Computed values

Calculations on CuC₂N₃ (Cmcm) (+2% (001) biaxial strain, out-of-plane dimension fixed) with r2SCAN+D3(BJ) yield an elastic strain energy of 1.035 meV/atom and a mean in-plane stress σ_∥ (positive = tensile) of 0.603 GPa.
With MACE-MPA-0 (machine-learned potential), we obtain for Sr2NbO4 (I4/mmm) (+2% uniaxial strain along [110], other dimensions held) an elastic strain energy of 3.006 meV/atom and a σ (uniaxial, tension positive) of 3.118 GPa.
With r2SCAN, we obtain for antiperovskite Sr3NSb (Pm-3m) (-1% biaxial strain in the (001) plane) an elastic strain energy of 2.310 meV/atom and a mean in-plane stress σ_∥ (positive = tensile) of -1.288 GPa.
With r2SCAN, we obtain for Ba3MoO6 (C2/m) (-1% biaxial strain in the (010) plane) an elastic strain energy of 1.794 meV/atom and a mean in-plane stress σ_∥ (positive = tensile) of -1.727 GPa.